Crystal	System	Functional	Remark	Result
one P dopant at a first-layer Rh lattice site of the Rh(110) slab	-	rev-vdW-DF2	-	height of P above the clean surface's top atoms -0.28 Å; displacement of P from the lattice site 0.28 Å; distance from P to the nearest Rh 2.34 Å; Bader charge of P -0.02 e; largest displacement of a host atom 0.04 Å
single phosphorus solute atom on a substitutional site 3.0 Å below the (10-10) surface of ruthenium	-	rev-vdW-DF2	-	height of P above the clean surface's top atoms -3.15 Å; displacement of P from the lattice site 0.15 Å; distance from P to the nearest Ru 2.58 Å; Bader charge of P -0.22 e; largest displacement of a host atom 0.05 Å
P in place of one Si atom 2.7 Å below the Si-terminated hexagonal MoSi2(10-11) surface	-	rev-vdW-DF2	-	height of P above the clean surface's top atoms -2.66 Å; displacement of P from the lattice site 0.07 Å; distance from P to the nearest Mo 2.49 Å; distance from P to the nearest Si 2.56 Å; Bader charge of P -0.72 e; largest displacement of a host atom 0.13 Å
transition state for diffusion of P into the Ni-terminated δ-Ni2Si(100) surface	axes b < a < c, 1.9 P atoms/nm², between its most stable site on the surface and that up to 2.15 Å deep	rev-vdW-DF2	the saddle leads to a state with a displaced host atom	height of P above the clean surface's top atoms 0.74 Å; distance from P to the nearest Ni 2.10 Å; distance from P to the nearest Si 2.37 Å; Bader charge of P -0.31 e
P in place of one W atom 1.2 Å below the Si-terminated tetragonal WSi2(112) surface	P relaxes off the site	rev-vdW-DF2	-	height of P above the clean surface's top atoms 0.86 Å; displacement of P from the lattice site 2.26 Å; distance from P to the nearest Si 2.25 Å; Bader charge of P -1.03 e; largest displacement of a host atom 0.91 Å
P incorporated interstitially just under the mixed Ni–Si termination of NiSi(111)	axes b < a < c, 1.3 P atoms/nm², most stable site 2.15 to 4.3 Å deep	rev-vdW-DF2	metastable, as a structure with a displaced host atom lies over 1 eV lower	height of P above the clean surface's top atoms -3.86 Å; distance from P to the nearest Ni 2.23 Å; distance from P to the nearest Si 2.24 Å; Bader charge of P -1.03 e
P adsorbed on Al(111)	P areal density 2.0 nm⁻², minimum-energy site	rev-vdW-DF2	-	height of P above the clean surface's top atoms 1.61 Å; distance from P to the nearest Al 2.36 Å; Bader charge of P -1.73 e
P in place of one Mo atom 4.0 Å below the stepped Mo(321) surface	-	rev-vdW-DF2	-	height of P above the clean surface's top atoms -4.08 Å; displacement of P from the lattice site 0.07 Å; distance from P to the nearest Mo 2.65 Å; Bader charge of P -0.86 e; largest displacement of a host atom 0.13 Å
subsurface interstitial P under the Si-terminated C54-TiSi2(111) surface	axes a < b < c, 1.5 P atoms/nm², most stable site up to 2.15 Å deep	rev-vdW-DF2	the clean surface is partly reconstructed; a host atom moved far off its site; metastable, as a structure with a displaced host atom lies over 1 eV lower	height of P above the clean surface's top atoms -2.62 Å; distance from P to the nearest Si 2.22 Å; distance from P to the nearest Ti 2.37 Å; Bader charge of P -1.26 e